First-principles data

Substitutional arsenic on the sulfur site (site 4 of 7) in Hf₃ZrS₇Te [P3m1, No. 156] (1 of 28 replaced) was studied in rVV10, where its substitution energy equals 2.77 eV.

Within TPSS, Sc3Mn2IrGe3 [Amm2] is found to have a net magnetic moment of 0.69 μB/atom.

Within LDA, the Lu-Ni-Al compound LuNiAl₂ [Cmcm, No. 63] is found to have a computed band gap of 0.00 eV.

Substitutional yttrium on the magnesium site in akimotoite (MgSiO₃) [R-3, No. 148] (1 of 8 replaced) was studied in rev-vdW-DF2, where its computed widest gap near the Fermi level equals 5.846 eV and its computed gap between filled and empty levels equals 0.000 eV. In experiments on undoped MgSiO3 (enstatite, Pbca), the band gap is 8.8 eV (300 K, normal-incidence specular reflectance).

Within SCAN, Mo₃AsP₂ [R32, No. 155] is found to have a density of states within about 0.4 eV of the Fermi level of 0.400 states/eV per atom.

Within r2SCAN+rVV10, RhNi₂Te₆ (rhodium nickel telluride) [P-31m, No. 162] is found to have a density of states within about 0.2 eV of the Fermi level of 0.377 states/eV per atom.

Within optB86b-vdW, Ni₃Au₃Te₈ (nickel gold telluride) [R-3m, No. 166] is found to have a density of states within about 0.4 eV of the Fermi level of 0.642 states/eV per atom.

Within rVV10, a sheet of PdV2Te6 [C2/m] (2 layers) is found to have a work function of 4.88 eV.

Within r2SCAN50, substitutional carbon on the phosphorus site in CaPS₃ [P2₁/c, No. 14] (1 of 8 replaced) is found to have a computed gap between filled and empty levels of 4.492 eV, a net spin moment of the cell of 1 μB and a largest spin moment on one atom of 0.334 μB.

Within MS1, a neutral vacancy on the cadmium sublattice in PbCdSn₂Te₄ (lead cadmium tin telluride) [P2/m, No. 10] (32 atoms per supercell, pure elements as reference) (remark: doubtful: it includes the strain energy of another functional's geometry) is found to have a formation energy of 0.91 eV.

Substitutional manganese on the iridium site in Ti₂IrSi₂ (titanium iridium silicide) [C2/m, No. 12] (1 of 6 replaced) was studied in r2SCAN+rVV10, where its substitution energy equals 1.30 eV.

Within PBEsol, Ti2RuSi2 [P4/mbm] is found to have a lowest optical phonon at the zone centre (negative if imaginary) of 63.83 cm⁻¹.

Within SCAN0, Y₂AlGaO₆ (yttrium aluminum gallium oxide) [P2₁/c, No. 14] (remark: doubtful: it includes the strain energy of another functional's geometry) is found to have an energy of mixing from YGaO3 and YAlO3 in the Pnma structure of 3.836 meV/atom.

Within HSE12s, substitutional silver on the palladium site in Nb-Pd compound Nb₂Pd [P4/nmm, No. 129] (1 of 8 replaced) is found to have a density of states within about 0.4 eV of the Fermi level of 0.670 states/eV per atom.

The (100) surface of Mn-Fe-Ni compound Mn₂Fe₃Ni₂ [C2/m, No. 12] (d_slab = 4.9 Å) was studied in PBEsol (remark: not the ground state), where its density of states within about 0.2 eV of the Fermi level equals 1.471 states/eV per atom, its spin polarisation near the Fermi level equals -4.80 % and its largest spin moment on one atom equals 2.682 μB.

Within PBEsol, the (11-20) surface of DyCuSi (dysprosium copper silicide) [P6₃/mmc, No. 194] (d_slab = 6.1 Å) is found to have a mean distance to the nearest neighbour of 2.517 Å, a distance between the film's outermost nuclei of 4.208 Å and a shortest distance between two atoms of 2.304 Å.

Within MS1, the (100) surface of La-Au-Ga-Sn compound LaAu₂GaSn [P4/nmm, No. 129] (d_slab = 4.5 Å) is found to have a density of states within about 0.2 eV of the Fermi level of 0.643 states/eV per atom.

Within r2SCAN+SOC, V₂HfTa₂C₅ (vanadium hafnium tantalum carbide) [R3m, No. 160] is found to have a density of states within about 0.4 eV of the Fermi level of 0.351 states/eV per atom.

Within v2-sregTM, the Ta-Co-In compound TaCo₂In [Fm-3m, No. 225] is found to have a density of states within about 0.4 eV of the Fermi level of 0.264 states/eV per atom, a spin polarisation near the Fermi level of 76.21 % and a largest spin moment on one atom of 1.090 μB.

Within r2SCAN+SOC, ZnNbF₆ (zinc niobium fluoride) [P312, No. 149] is found to have a density of states within about 0.4 eV of the Fermi level of 0.931 states/eV per atom.

Within MS-B86bl, a neutral Rh vacancy in ScRhGaAl4 [P4/mmm] (28-atom cell) is found to have a density of states within about 0.4 eV of the Fermi level of 0.326 states/eV per atom.

Within r2SCAN+rVV10, the (110) surface of Ni-Ag-Al compound Ni₂AgAl₃ [P4/mmm, No. 123] (d_slab = 4.1 Å) is found to have a surface energy of 1.68 J/m2.

Ag9Ga2Sn [P4/mmm] was studied in r²SCAN, where its lattice constant a equals 4.177 Å and its lattice constant c equals 12.10 Å.

Within MEAM (force field), the Fe-Co compound Fe₃Co₅ [P3m1, No. 156] is found to have a volume of 11.3 Å³/atom.